First-principles data

Task: estimate the DFT-r2SCAN result for orthorhombic LiZnInAsP (Pmm2, No. 25).
Answer: theoretical lowest direct bandgap 0.79 eV

Task: estimate the DFT-r2SCAN result for a (10-1)-oriented monoclinic La3Lu5Pd4 surface (Pm, No. 6).
Answer: E_surf 1.06 J/m^2

Q: What does DFT-r2SCAN give for triclinic Li5Ti4TaNb4SiO25 (P1, No. 1) (ISPIN = 1)?
A: The theoretical electronic band gap is 2.77 eV.

Task: estimate the DFT-r2SCAN result for the (0001) surface of W2N3 (P63/mmc).
Answer: E_surf 0.05 J/m^2

Q: What does DFT-r2SCAN give for a (001)-oriented orthorhombic PdPtSe2 surface (Pmmm, No. 47)?
A: The E_surf is 0.40 J/m^2.

Q: What does DFT-r2SCAN give for Pr22ThOs7Tl4 (Cmc21)?
A: The atomic volume is 29.6 Å3/atom.

Task: estimate the the Boltzmann equation for a metal (r²SCAN, scaled by Ziman's formula, with PBEsol's spin-orbit correction) result for tetragonal LaThAs2 (P4/mmm, No. 123) (spin-orbit: if heavy).
Answer: r2SCAN Ziman electron-phonon resistivity at 77 K, SOC-corrected where applicable 3.24 μΩ-cm

Task: estimate the DFT-HSE06 result for orthorhombic Y2TiO5 (Pnma).
Answer: theoretical lowest direct bandgap 5.33 eV and theoretical Eg^SOC 5.19 eV

Task: estimate the DFT-HSE06 result for tetragonal Li2LaGaS4 (I-42m, No. 121).
Answer: ΔHf -1.59 eV per atom

Q: What does DFT-HSE06 give for monoclinic CaV4O11 (C2/m, No. 12)?
A: The theoretical electronic band gap is 3.59 eV.

Task: estimate the G0W0 from r²SCAN, with spin-orbit coupling where it matters, averaged at 300 K, over all directions result for ScSbS3 (P21/m).
Answer: average electron effective mass (G0W0) 0.73 mₑ

Q: What does r²SCAN with the gap of HSE06, with independent particles give for orthorhombic CaAl2C2 (Pnma, No. 62)?
A: The k_film(193 nm) is 2.15 and the refractive index n of the film at 193 nm is 2.38.

Q: What does DFT-r2SCAN give for monoclinic Ca2Mg(CO3)3 (Cc, No. 9)?
A: The total magnetic moment per atom is 0.00 μB per atom.

Q: What does DFT-r2SCAN give for monoclinic MnBeB3 (P21/m, No. 11)?
A: The ΔHf is -0.13 eV per atom.

Task: estimate the DFT-r2SCAN result for a (101)-oriented orthorhombic Hf2O surface (Pnnm, No. 58).
Answer: E_surf 2.04 J/m^2

Task: estimate the r²SCAN+rVV10 result for the (001) surface of NdHf3S6 (C2/m).
Answer: E_surf 0.74 J/m^2

Task: estimate the DFT-r2SCAN result for hexagonal V4PtAu5N2 (P-6m2, No. 187) (remark: the magnetic order is undecided).
Answer: maximum local magnetic moment 0.70 μ_B, volume magnetization μ0M 0.00 T, spin polarization ratio at the Fermi energy (absolute value) 0.00 % and magnetic energy difference ΔE = E_other − EFM (lowest-energy other order) -7 meV per magnetic atom

Q: What does phonons alone in r²SCAN, at 300 K give for orthorhombic Ti3Zn4Al5 (Pmmm, No. 47) (spin-orbit: if heavy)?
A: The phonon-limited electrical resistivity at 300 K (r2SCAN, including any spin-orbit correction) is 9.01 μΩ-cm and the r2SCAN electron mean free path at 300 K, including any spin-orbit correction is 17.3 nm.

Task: estimate the r²SCAN, for the best-conducting or the mean polarisation result for tetragonal SrMg2Pd2 (I4/mmm, No. 139).
Answer: ħω_p of the lowest plasmon (most conductive polarisation or polarisation average) 6.59 eV

Task: estimate the DFT-r2SCAN result for a (10-1)-oriented monoclinic BaSrW2O2N4 surface (Pc, No. 7) (remark: may be polar).
Answer: E_surf 1.95 J/m^2

Q: What does DFT-r2SCAN give for MnGa2S4 (I-4)?
A: The modulus of rigidity is 24 GPa and the Young's modulus is 62 GPa.

Q: What does DFT-r2SCAN give for Ca2Ga2O5 (Ima2)?
A: The high-frequency dielectric constant is 3.62, the min ω_opt(Γ) is 114 1/cm and the highest phonon frequency at Γ with the non-analytical term correction is 757 1/cm.

Task: estimate the AMSET without the carriers' screening of phonons (r²SCAN's bands fitted to HSE06's, with spin-orbit coupling) result for monoclinic W3Te4Se2 (C2/c, No. 15) (temperature: 900, bands: hse06, carriers: electrons, doping: 19).
Answer: AMSET electron drift mobility at T = 900 K 82 cm²/(V s), second-best-axis μn at 900 K computed with AMSET 94 cm²/(V s), relative contribution of polar optical phonons to electron scattering in the pure crystal at 900 K 72 %, intrinsic electron–polar-phonon scattering rate at 900 K 16.5 per ps, μe (n = 10¹⁹ cm⁻³, 900 K, AMSET) 48 cm²/(V s) and electrical conductivity σ calculated with AMSET for 10¹⁹ cm⁻³ electron doping at 900 K 76 S/cm

Q: What does DFT-r2SCAN give for ZnSiO3 (P21) (remark: without LO-TO splitting)?
A: The highest Γ-point phonon frequency is 1149 1/cm.